DFT results

formula & system & method & remark & greatest force pulling the Cl back [eV/Å] & rise of the Cl at the greatest force [Å] & angle of its flight from the normal (as the Cl comes clear) [degrees] & kinetic energy of its lateral motion (as the Cl comes clear) [eV] & kinetic energy of the slab (as the Cl comes clear) [eV] & largest displacement in the slab (as the Cl comes clear) [Å] \\
\hline
(111)-oriented copper with 1.5 × 10¹⁴ chlorine atoms/cm² added to its bare surface & recoil ejection of Cl from the surface, 3.672 eV primary knock-on atom Cl in the topmost position, 3 Cl–Cu bonds to the slab, directed along the normal toward vacuum, 0.66 nm² cell, 0 K, one simulation & r2SCAN molecular dynamics & - & 1.85 & 0.76 & 0 & 0.00 & 0.05 & 0.13 \\
Si(111), with one H on each top Si atom, then modified (H replaced by Cl: 0.9 per nm²) & recoil ejection of Cl from the surface, kick along the outward normal to the Cl atom, which has 1 Cl-Si bond to the surface and is outermost, 1.15 nm² cell at 0 K, one trajectory after a recoil of 4.894 eV & r2SCAN molecular dynamics & - & 2.59 & 0.51 & 0 & 0.00 & 0.18 & 0.34 \\
initially bare TiN(100), then modified (N replaced by 3 Cl: 2.8 per nm²) & recoil ejection of Cl from the surface, kick along the outward normal to the Cl atom, which has 2 Cl-Ti bonds to the surface and is outermost, 0.71 nm² cell at 0 K, one trajectory after a recoil of 6.832 eV & r2SCAN molecular dynamics & the fragment may still share charge with the slab where its flight was stopped & 1.68 & 1.42 & 37 & 0.69 & 0.36 & 0.57 \\
initially bare Al(111), then modified (added Cl: 4.8 per nm²) & recoil ejection of Cl from the surface, kick along the outward normal to the Cl atom, which has 1 Cl-Al bond to the surface and is outermost, 0.83 nm² cell at 0 K, one trajectory after a recoil of 6.594 eV & r2SCAN molecular dynamics & - & 3.10 & 0.52 & 3 & 0.00 & 0.67 & 0.55 \\
(0001)-oriented ruthenium with 7.9 × 10¹⁴ chlorine atoms/cm² added to its bare surface & recoil ejection of Cl from the surface, 3.513 eV primary knock-on atom Cl in the topmost position, 3 Cl–Ru bonds to the slab, directed along the normal toward vacuum, 0.76 nm² cell, 0 K, one simulation & r2SCAN molecular dynamics & - & 1.90 & 0.58 & 11 & 0.02 & 0.12 & 0.30 \\
hydroxylated monoclinic HfO2(-111), with 2.3 terminal OH and 2.3 bridging OH per nm², then modified (OH replaced by Cl: 0.8 per nm²) & recoil ejection of Cl from the surface, 6.254 eV primary knock-on atom Cl in the topmost position, 3 Cl–Hf bonds to the slab, directed along the normal toward vacuum, 1.31 nm² cell, 0 K, one simulation & r2SCAN molecular dynamics & the fragment may still share charge with the slab where its flight was stopped & 1.59 & 0.75 & 1 & 0.00 & 0.23 & 0.39 \\
(110)-oriented tungsten with 10.6 × 10¹⁴ chlorine atoms/cm² added to its bare surface & recoil ejection of Cl from the surface, T = 0 K, cell area A = 0.85 nm², E_recoil = 3.765 eV, outward and ⊥ surface, outermost Cl bound to 1 surface W, single trajectory & r2SCAN molecular dynamics & the fragment may still share charge with the slab where its flight was stopped & 1.66 & 0.49 & 0 & 0.00 & 0.17 & 0.19 \\